First-principles data

Crystal & System & Method & Remark & Result \\
\hline
gas-phase electron-impact dissociative ionization e + SiH2(OSiH3) → SiH(OSiH3)⁺ + H + 2e & - & ωB97M-V//ωB97X-D3(BJ) & not checked against measurements & 0 K thermochemical threshold energy 10.67 eV \\
the aqueous conversion of [Pb(NO3)(H2O)4]⁺ (roughly square pyramidal, singlet, ligand bound by 1 O) to [Pb(NO3)(H2O)2]⁺ (pyramidal, with the ion at the apex, singlet, ligand bound by 2 O) & balanced by liquid water; ligand, in any protonation state: nitrate & LC-ωPBE-D3(BJ)/SMD//B3LYP-D4 with no outer waters & not checked against measurements & Gibbs energy change under standard-state conditions at 25 °C -19.6 kJ/mol \\